DFT results

Compound & Symmetry & Theory & Result \\
\hline
YNiGe2 & Cmcm & r²SCAN+rVV10 & ρ$_{calc}$ 6.99 g/cm³; decomposition energy ΔE$_d$ (compound minus competing phases) -17 meV atom⁻¹; cohesive energy 5.11 eV atom⁻¹; N(E$_F$) 0.39 per eV per atom \\
Ca$_4$Al$_2$Si$_2$O$_{11}$ & C2 & DFT (r2SCAN) & ρ$_{calc}$ 3.62 g/cm³; decomposition energy ΔE$_d$ (compound minus competing phases) 34 meV atom⁻¹; cohesive energy 6.24 eV atom⁻¹ \\